According to DFT (r2SCAN), CeNiGa2 intermetallic (Cmmm) has an E_f of -0.65 eV per atom.
At the DFT (r2SCAN) level, CaNi2AsN (Cmcm) shows an E_f of -0.59 eV per atom.
At the DFT (r2SCAN) level, strontium calcium silicide (Sr9CaSi6) (I4/m) shows an E_f of -0.49 eV per atom.
According to DFT (r2SCAN), CaRhZnGa2 intermetallic (I-4m2) has an E_f of -0.53 eV per atom.
According to DFT (r2SCAN), Cu9Ag intermetallic (Cmmm) has an E_f of 0.04 eV per atom.
According to DFT (r2SCAN), strontium palladium vanadium oxide (SrPdV2O8) (P-3m1) has an E_f of -2.16 eV per atom.
According to DFT (r2SCAN), cobalt nickel bismuth sulfide (CoNi2Bi2S2) (C2/m) has an E_f of -0.26 eV per atom.
According to r²SCAN+U, K3Sr2UO6 (C2/m) has an E_f of -2.79 eV per atom.
According to r²SCAN+rVV10, C14H18BrNO4S (P21) has an E_f of -0.26 eV per atom.
At the DFT (r2SCAN) level, Sc2RuZn (Fm-3m) shows an E_f of -0.52 eV per atom.
According to DFT (r2SCAN), Zr6SiAs2 (P-62m) has an E_f of -0.98 eV per atom.
According to r²SCAN+rVV10, BiGaTe3 (P21/m) has an E_f of -0.21 eV per atom.
According to DFT (r2SCAN), YMo2SiC (Cmcm) has an E_f of -0.49 eV per atom.
According to DFT (r2SCAN), zirconium carbide (Zr5C4) (R-3m) has an E_f of -0.91 eV per atom.
According to r²SCAN+rVV10, SrSn2Se3 (Immm) has an E_f of -1.06 eV per atom.
At the DFT (r2SCAN) level, CaRhZn intermetallic (Imma) shows an E_f of -0.51 eV per atom.